DFT results

Calculations on an extra Pt atom in amorphous Al2O3 (charge +3, Fermi level at mid-gap, mean over cells' lowest sites) with r²SCAN (remark: not checked against measurements; a learned potential made the glass) yield a solution energy (against bulk Pt) of 6.38 eV and a solution energy (against a free Pt atom) of 0.71 eV.

With r²SCAN, we obtain for the point defect Sc_Cu in Cu (copper) (#225) (remark: not checked against measurements) a solution energy (against bulk Sc) of -0.18 eV.

Calculations on interstitial Pt in RuSi (Pm-3m) with r²SCAN (remark: not checked against measurements; it pushes an atom of Si off its site) yield a solution energy (against bulk Pt) of 7.82 eV.

Calculations on Sn on Al's site in RhAl (Pm-3m) with optB86b-vdW on r2SCAN geometries (remark: not checked against measurements) yield a solution energy (against bulk Sn and bulk Al) of 2.29 eV.

With PBEsol on r2SCAN geometries, we obtain for the point defect Mg_Zr in Zr (zirconium) (#194) (remark: not checked against measurements) a solution energy (against bulk Mg) of 0.12 eV.

With PBEsol on r2SCAN geometries, we obtain for Sc on Nb's site in Nb (Im-3m) (remark: not checked against measurements) a solution energy (against bulk Sc) of 0.61 eV.

Calculations on an added Zn atom in a-Zr2Al2O7 (charge +1, Fermi level at mid-gap, mean over cells' lowest sites) with r2SCAN+rVV10 on r2SCAN geometries (remark: not checked against measurements; a learned potential made the glass; charge or spin leaves the guest in some cells) yield a solution energy (against bulk Zn) of 0.94 eV and a solution energy (against a free Zn atom) of -0.74 eV.

With r2SCAN+rVV10 on rescaled r2SCAN geometries, we obtain for B trapped at a vacancy in Hf (P63/mmc) (B next to 6 Hf, including the vacancy's formation, B taken from α-rhombohedral B) (remark: not checked against measurements; a site further from the vacancy may bind it more) a solution energy (without zero-point energy) of 2.08 eV.

With PBEsol on r2SCAN geometries, we obtain for an added Zn atom in a-NbN (relaxed from the largest voids, mean over sites) (remark: not checked against measurements; a learned potential made the glass; an estimate, as the glass settled further at some sites) a solution energy (against bulk Zn) of 0.85 eV.

With PBEsol on r2SCAN geometries, we obtain for an added Ir atom in a-Si4O5N2 (charge -1, Fermi level at mid-gap, mean over cells' lowest sites) (remark: not checked against measurements; a learned potential made the glass) a solution energy (against bulk Ir) of 3.10 eV and a solution energy (against a free Ir atom) of -5.28 eV.

Calculations on the point defect Mn_i in MoSi2 (molybdenum disilicide) (#139) with RPBE on r2SCAN geometries (remark: not checked against measurements; may not be converged with the cell's size) yield a solution energy (against bulk Mn) of 4.27 eV.

With PBEsol on rescaled r2SCAN geometries, we obtain for the bound Cl–vacancy pair, with the vacancy on the Si site, in CoSi (cobalt monosilicide) (#198) (Cl next to 7 Co and 3 Si, including the vacancy's formation, Cl taken from Cl2 gas, removed Si referred to the pure element) (remark: not checked against measurements) a solution energy (without zero-point energy) of 4.34 eV and a solution energy (with zero-point energy from r2SCAN) of 4.37 eV.

With optB86b-vdW on r2SCAN geometries, we obtain for the point defect Rh_B in ZrB2 (zirconium diboride) (#191) (remark: not checked against measurements; may not be converged with the cell's size) a solution energy (against bulk Rh and bulk B) of 4.23 eV.

Calculations on the point defect Bi_V in VN (vanadium nitride) (#187) (rich limits set by the pure elements or spontaneous vacancies, ignoring other compounds) with PBEsol on r2SCAN geometries (remark: not checked against measurements) yield a solution energy (V-rich, Bi from bulk Bi) of 9.50 eV and a solution energy (N-rich, Bi from bulk Bi) of 6.74 eV.

With RPBE on rescaled r2SCAN geometries, we obtain for the point defect Cl_i in HfC (hafnium carbide) (#225) (most stable site, Cl taken from HCl with release of H2) (remark: not checked against measurements) a solution energy (without zero-point energy) of 5.54 eV and a solution energy (with zero-point energy from r2SCAN) of 5.55 eV.

With optB86b-vdW on r2SCAN geometries, we obtain for the point defect Cd_Nb in NbC (niobium carbide) (#225) (rich limits set by the pure elements or spontaneous vacancies, ignoring other compounds) (remark: not checked against measurements) a solution energy (Nb-rich, Cd from bulk Cd) of 4.29 eV and a solution energy (C-rich, Cd from bulk Cd) of 4.17 eV.